First-principles data

Calculations on I trapped at a vacancy of Ir in IrO2 (P42/mnm) (I next to 6 O) with r²SCAN yield a d_min(I-O) of 2.01 angstrom and an I offset from the closest perfect-lattice Ir position (a vacancy) of 0.00 angstrom.